DFT results

| Crystal | Symmetry | System | Method | Remark | Result |
|---|---|---|---|---|---|
| calcium nitride fluoride (Ca₂NF) | I4₁/amd, no. 141 | - | the study of doping limits (r2SCAN, against HSE06's band edges) | - | p-type doping limit above the valence-band top 0.45 eV; n-type doping limit below the conduction-band bottom 0.60 eV; lower doping limit 0.45 eV |
| Cu₁₈InO₃₆Sc₁₇ | P-3m1, no. 164 | (10-10) surface plane | r2SCAN | - | surface energy 0.9 J/m2 |
| Li₂Se₃Sn | Cc, no. 9 | - | HSE06 | - | calculated least direct gap 2.19 eV; calculated band gap with spin-orbit coupling 2.11 eV |
| LiTmCu4 | F-43m | - | RPBE | - | adsorption energy of H by RPBE -0.29 eV; adsorption energy of OH by RPBE -1.48 eV; adsorption energy of H less that of OH by RPBE 1.19 eV |
| I₆Tl₂Zr | R-3, no. 148 | - | r2SCAN+rVV10 | - | energy of formation -0.9 eV/atom |
| K3GeTe3 | C2/c | (010) surface | r2SCAN+rVV10 | - | ionization energy 3.6 eV |
| GeLaRh | Pnma, no. 62 | - | PBEsol | - | density 8.83 g/cm³; energy above competing phases -6 meV/atom; states at Fermi level 0.30 per eV per atom |
| Au₃Ba₃Zn | Cmcm, no. 63 | - | r2SCAN+rVV10 | - | density 8.50 g/cm³; energy above competing phases 47 meV/atom; cohesive energy 3.45 eV/atom; states at Fermi level 0.57 per eV per atom |
| CaGa₂O₇Sb₂ | R32, no. 155 | - | r2SCAN | - | calculated band gap 3.6 eV |
| Cs₂O₂Pb | P-1, no. 2 | (011) surface plane | DD-RSH-CAM, as a correction to r2SCAN | - | electron affinity by DD-RSH-CAM 0.24 eV; ionisation energy by DD-RSH-CAM at the most stable face 4.06 eV |
| Al₃Zn | Pm-3m, no. 221 | (311) surface plane | r2SCAN | - | surface energy 1.0 J/m2 |
| As₂Ba₂Ge | P2₁/c, no. 14 | - | r2SCAN | - | binding energy of a hydrogen-like donor 41.2 meV; orbital radius of a hydrogen-like donor 9.9 Å; static permittivity that screens a point charge 17.1 |
| L12 LaPd₃ | Pm-3m, no. 221 | - | r2SCAN | - | density 10.25 g/cm³; energy above competing phases -60 meV/atom; cohesive energy 4.88 eV/atom; states at Fermi level 0.23 per eV per atom |
| Au₂PbSb | P-6m2, no. 187 | (10-10) surface plane | the study of adsorption in BEEF-vdW (on RPBE's structures) | - | spread of the adsorption energy of COOH over BEEF-vdW's ensemble 0.17 eV; spread of the adsorption energy of COOH less that of HCOO over BEEF-vdW's ensemble 0.28 eV; spread of the adsorption energy of HCOO over BEEF-vdW's ensemble 0.33 eV |
| In₄S₂Se₃ | C2/m, no. 12 | - | r2SCAN+rVV10 | - | density 5.44 g/cm³; energy above competing phases 80 meV/atom; cohesive energy 3.38 eV/atom; states at Fermi level 0.05 per eV per atom |
| DyGeRh | Pnma, no. 62 | - | r2SCAN | - | volume 19 Å³/atom |
| Fe₄Ni | R-3m, no. 166 | - | r2SCAN+rVV10 | 43% if the elements aren't told apart | share of the equilibrium shape on its main form of face 22 % |
| Hg₁₆Mg₁₆S₁₆Se₁₆Zn | P1, no. 1 | treated as non-magnetic | r2SCAN+rVV10 | - | volume 25 Å³/atom |
| AgCuInGaTe4 | I-4 | (100) surface | r2SCAN+rVV10 | - | surface energy 0.7 J/m2 |
| monocalcium silicate-walstromite | - | neutral O vacancy (V_O), oxygen-rich environment | r2SCAN | - | defect formation energy 5.8 eV |
| silicon monoselenide (SiSe) | Cmc2₁, no. 36 | - | HSE06+D3 | - | energy of formation -0.3 eV/atom |
| Hg₂P₄SiSn | I-4, no. 82 | - | r2SCAN | - | energy of formation -0.1 eV/atom |
| Al₂Pt₅Zn | Cmmm, no. 65 | (311) surface plane | RPBE | - | work function 4.7 eV |
| sodium bismuth disulfide (NaBiS₂) | R-3m, no. 166 | - | r2SCAN+rVV10 | - | bulk modulus 47 GPa |